{"compound": "YIn2Ga3N6", "space_group": "P31m", "method": "GGA-PBEsol", "excess enthalpy over a mechanical mixture of P3m1 InGaN2 and P3m1 YGaN2 [meV atom⁻¹]": -2.737}